* CaPdCu2Ga4 [R-3m]: r2SCAN shear modulus 35.8 GPa, modulus of elasticity 93.3 GPa, ν 0.30, theoretical density 6.70 g/cm^3, incompressibility K 77.0 GPa, universal elastic anisotropy (A_U) 2.0
* MnSbS2Cl [Pnma]: r2SCAN+rVV10 shifted to the HSE06 gap a-axis refractive index at 589 nm 2.86, refractive index along the b axis at 589 nm 3.24, index of refraction for c-polarized light (589 nm) 3.03